DFT results

K3NbWO7 [P21/m] was studied in r²SCAN+rVV10, where its average volume per atom equals 15 A^3/atom.